First-principles data

Calculations on MgCrAu6 [P4/mmm] with r2SCAN yield an Au–Au nearest-neighbor distance of 2.89 Å, a NN Cr–Au separation of 2.89 Å and a NN Mg–Au separation of 2.89 Å.
With r2SCAN, we obtain for Na5Eu4Si4O16F [I-4] a shear modulus of 46.1 GPa, a tensile modulus of 120 GPa, a Poisson's ratio (μ) of 0.31, a density ρ of 4.88 g cm⁻³, a bulk modulus (K) of 103 GPa and a universal anisotropy factor AU of 0.13.
With r2SCAN, we obtain for YAu5 [Cm] a density of states at the Fermi level with spin-orbit coupling of 0.48 per eV per atom.
With r2SCAN, we obtain for Na2Li2CeO4 [C2/m] a b-axis electron effective mass of 7.7 m_e.
Calculations on Zr6Ir7Al16 [Fm-3m] with r2SCAN yield a shear modulus of 96.4 GPa, a tensile modulus of 243 GPa, a Poisson's ratio (μ) of 0.26, a density ρ of 8.32 g cm⁻³, a bulk modulus (K) of 170 GPa and a universal anisotropy factor AU of 0.20.
Calculations on YZrZn [Cmcm] with r2SCAN yield an avg. Bader vol. (Y) of 17.4 Å3, an avg. Bader vol. (Zr) of 25.5 Å3 and an avg. Bader vol. (Zn) of 25.2 Å3.
With r2SCAN, we obtain for Ni2SbTe [P-6m2] a principal EFG component Vzz at the Ni site of -2.29 ×10²¹ V/m², a (Vxx − Vyy)/Vzz at the Ni site of 0.00, an absolute value of eQV_zz/h at the nickel nucleus of 8.96 MHz, a highest NQR transition frequency for Ni of 4.48 MHz, a principal EFG component Vzz at the Sb site of 10.5 ×10²¹ V/m² and a (Vxx − Vyy)/Vzz at the Sb site of 0.00.
Calculations on UFe2Ge2 [I4/mmm] with r2SCAN yield a density of states at the Fermi level with spin-orbit coupling of 0.69 per eV per atom.
Calculations on Ba4CaCu2O6(CO3) [Amm2] with HSE06 (remark: Its Cu is formally divalent, but has no moment here. Opposed spins weren't tried, and may lie lower and have a far wider gap, so this state and its values may be false) yield a calculated minimum direct band gap of 2.38 eV and a calculated band gap with SOC of 2.09 eV.
Calculations on LaMgAl [Imma] with r2SCAN yield a maximum ρλ over the transport axes of 27.8 ×10⁻¹⁶ Ω m².
With r2SCAN, we obtain for ordered W0.5Mo0.5B [Pmc2_1] a n(W 5d) per atom summed over filled states of 4.8, an EF-referenced center of mass of the occupied W 5d partial DOS of -4.13 eV, a n(Mo 4d) per atom summed over filled states of 5.2, an EF-referenced center of mass of the occupied Mo 4d partial DOS of -3.92 eV, a n(B 2p) per atom summed over filled states of 2.5 and an EF-referenced center of mass of the occupied B 2p partial DOS of -5.77 eV.
Calculations on La3Ag2Au [P4/mmm] with r2SCAN yield a plasma frequency of 4.82 eV, an RMS Fermi velocity of 5.86 ×10⁵ m/s, a resistivity–mean free path product (ρλ) of 13.0 ×10⁻¹⁶ Ω m², a lowest free-carrier plasma energy of 4.44 eV, a maximum plasma frequency of 5.01 eV and a resistivity–mean free path product along the best axis of 12.3 ×10⁻¹⁶ Ω m².
With r2SCAN, we obtain for SbP5O14 [Pnma] a V/N of 12.8 Å^3/atom.
With r2SCAN, we obtain for Sc3Fe7B2 [R-3m] a calculated band-gap energy of 0.00 eV.
Calculations on Sr2PdSi3 [Fmmm] with r2SCAN yield a V/N of 23.1 Å^3/atom.
Calculations on IrAsP [P2_1/c] with r2SCAN yield a me* (DOS) of 1.1 m_e, a CB effective density of states at 300 K of 3e+19 cm⁻³, a splitting between the lowest and second-lowest conduction bands of 0.71 eV, an effective mass of a hole (m*h) of 0.37 m_e, a m*_DOS,h of 1.1 m_e and a hole effective density of states (Nv) at 300 K of 3.1e+19 cm⁻³.
Calculations on SrZrBi [P4/nmm] with r2SCAN+rVV10 yield a N_4d(EF) of Sr in states/(eV·Sr atom) of 0.15, a N_4d(EF) of Zr in states/(eV·Zr atom) of 0.74, a N_6s(EF) of Bi in states/(eV·Bi atom) of 0.003 and a N_6p(EF) of Bi in states/(eV·Bi atom) of 0.032.
Calculations on filled skutterudite CeRu4Sb12 with r2SCAN yield a ΔHf of -0.40 eV atom⁻¹.
With r2SCAN+rVV10, we obtain for Y2InBi [Cmcm] a shear modulus of 34.4 GPa, a tensile modulus of 86.7 GPa, a Poisson's ratio (μ) of 0.26, a density ρ of 7.01 g cm⁻³, a bulk modulus (K) of 59.9 GPa and a universal anisotropy factor AU of 1.0.
Calculations on Sr8Bi5Cl [I-4] with r2SCAN+rVV10 yield a V/N of 36.3 Å^3/atom.
With r2SCAN+rVV10, we obtain for La3GaSe6 [Cmc21] an energy above the convex hull of 20 meV/atom, an E_coh of 5.12 eV atom⁻¹ and a density ρ of 5.46 g cm⁻³.
With r2SCAN, we obtain for Sc3Pd2Au2 [C2/m] a maximum ρλ over the transport axes of 21.1 ×10⁻¹⁶ Ω m².
With r2SCAN+rVV10 shifted to the HSE06 gap, we obtain for K2YNpTe4 [P2/m] a refractive index approximately perpendicular to (001) at a wavelength of 589 nm of 2.59, a refractive index for 589 nm light polarised at an angle of 6° to the a-axis of 3.02 and a refractive index along the b axis at 589 nm of 3.16.
Calculations on SrNi4Ga8 [I4/mmm] with r2SCAN yield a maximum ρλ over the transport axes of 23.9 ×10⁻¹⁶ Ω m².
Calculations on LaNi2SnGe [P4/nmm] with r2SCAN yield an electronic density of states at the Fermi level N(EF) of 0.62 per eV per atom.
Calculations on RbY2AgS4 [Cmcm] with r2SCAN+rVV10 yield a NN Ag–S separation of 2.47 Å, a NN Y–S separation of 2.74 Å and a NN Rb–S separation of 3.14 Å.
Calculations on La3NiPt2Zn3 [P-62m] with r2SCAN yield a reflectance at 450 nm of 48 %, a reflectance at 550 nm of 51 %, a reflectance at 633 nm of 57 % and a reflectance at 650 nm of 58 %.
With r2SCAN, we obtain for Sm3CuSnS7 [P6_3] an ab-plane effective electron mass of 2.1 m_e and a me* along c of 0.45 m_e.
With r2SCAN+rVV10, we obtain for La4SiBiSe2 [P2/m] a N_5d(EF) of La in states/(eV·La atom) of 0.44, a N_4f(EF) of La in states/(eV·La atom) of 0.067, a N_3p(EF) of Si in states/(eV·Si atom) of 0.12, a N_6s(EF) of Bi in states/(eV·Bi atom) of 0.001, a N_6p(EF) of Bi in states/(eV·Bi atom) of 0.085 and a N_4p(EF) of Se in states/(eV·Se atom) of 0.047.
With r2SCAN+U shifted to the HSE06 gap, we obtain for LiAgMnCl6 [P-31c] an ordinary refractive index at 589 nm of 1.53 and a nc(589 nm) of 1.07.
Calculations on Gd4CoCl5 [C2/m] with r2SCAN+rVV10 yield a ΔHf of -1.87 eV atom⁻¹.
With r2SCAN, we obtain for K3Ti2TaO8 [P-3m1] a principal EFG component Vzz at the Ti site of -4.65 ×10²¹ V/m², a (Vxx − Vyy)/Vzz at the Ti site of 0.00, an absolute value of eQV_zz/h at the titanium nucleus of 27.8 MHz, a highest NQR transition frequency for Ti of 5.95 MHz, a principal EFG component Vzz at the Ta site of -2.54 ×10²¹ V/m² and a (Vxx − Vyy)/Vzz at the Ta site of 0.00.